Simulation summary

Compound & Symmetry & Case & Method & Remark & Calculated band gap [eV] \\
\hline
CsCaN3O6 & R3 & - & r2SCAN+D4 & - & 3.11 \\
Al$_{2}$PNbO$_{8}$ & Cmmm & - & GGA-PBEsol & - & 0.92 \\
MnFe$_{5}$P & P4/mmm & - & r²SCAN & doubtful: it relaxed to a cell whose proportions differ from the given one's by over 8% & 0.00 \\
Mg$_{2}$CdZnO$_{4}$ & P$\bar{4}$m2 & +1% [001] uniaxial strain & LDA & - & 1.31 \\
BaMgO$_{2}$ & P4/nmm & - & LDA & - & 2.77 \\
MnNbVO$_{6}$ & P1 & - & PBEsol+DMFT & - & 1.90 \\
In4AlSb5 & R3m & - & HSE & - & 0.57 \\
Y$_{2}$SSe$_{2}$ & Immm & - & HSE & - & 1.94 \\
ordered YTe$_{0.5}$Se$_{1.5}$ & P$\bar{4}$m2 & - & HSE & - & 0.00 \\
Ba2BeN2 & I4/mmm & - & HSE & - & 1.60 \\
BeIn$_{2}$SnAs$_{2}$P$_{2}$ & C2 & at p = 1 GPa & HSE & - & 1.34 \\
VMo3Cu4Al4 & I4mm & at 8 GPa & GGA-PBEsol & - & 0.00 \\